Computed values

At the GGA-PBEsol level, the strontium zinc copper germanide SrZnCuGe₂ [I4̄m2, No. 119] shows a resistivity from phonons at 300 K (in the basal plane) of 15.24 μΩ cm, a resistivity from phonons at 300 K (along c) of 19.71 μΩ cm, an electron-phonon coupling constant λ of 0.348 and an electrons' mean free path at 300 K of 12.06 nm.
According to GGA-PBEsol, TaTiSi₂As₂ [P4mm, No. 99] (keeping the TaVSi₂As₂ lattice) has a resistivity from phonons at 300 K (in the basal plane) of 15.07 μΩ cm, a resistivity from phonons at 300 K (along c) of 60.15 μΩ cm, an electron-phonon coupling constant λ of 0.302 and an electrons' mean free path at 300 K of 11.16 nm.
According to r²SCAN, Sr₂CuAl intermetallic [R3m, No. 160] has a resistivity from phonons at 300 K (in the basal plane) of 38.59 μΩ cm, a resistivity from phonons at 300 K (along c) of 61.75 μΩ cm, an electron-phonon coupling constant λ of 0.403 and an electrons' mean free path at 300 K of 5.465 nm.
At the r²SCAN level, NiCo2Ge2 [P3m1] shows a resistivity from phonons at 300 K (in the basal plane) of 15.29 μΩ cm, a resistivity from phonons at 300 K (along c) of 32.60 μΩ cm, an electron-phonon coupling constant λ of 0.269 and an electrons' mean free path at 300 K of 6.472 nm.
According to r²SCAN, the tantalum gallium aluminum carbide Ta₄GaAlC₂ [P6̄m2, No. 187] has a resistivity from phonons at 300 K (in the basal plane) of 11.65 μΩ cm, a resistivity from phonons at 300 K (along c) of 64.97 μΩ cm, an electron-phonon coupling constant λ of 0.361 and an electrons' mean free path at 300 K of 8.871 nm.
According to GGA-PBEsol, Mg₂Al intermetallic [P6₃/mmc, No. 194] has a resistivity from phonons at 300 K (in the basal plane) of 7.696 μΩ cm, a resistivity from phonons at 300 K (along c) of 5.368 μΩ cm, an electron-phonon coupling constant λ of 0.470 and an electrons' mean free path at 300 K of 12.95 nm.
According to r²SCAN, the titanium tantalum aluminum carbide TiTaAlC [P6̄m2, No. 187] has a resistivity from phonons at 300 K (in the basal plane) of 17.31 μΩ cm, a resistivity from phonons at 300 K (along c) of 34.67 μΩ cm, an electron-phonon coupling constant λ of 0.211 and an electrons' mean free path at 300 K of 10.31 nm.
According to r²SCAN, the titanium lithium arsenide Ti₆LiAs₂ [P6̄2m, No. 189] has a resistivity from phonons at 300 K (in the basal plane) of 180.4 μΩ cm, a resistivity from phonons at 300 K (along c) of 61.19 μΩ cm, an electron-phonon coupling constant λ of 0.579 and an electrons' mean free path at 300 K of 1.582 nm.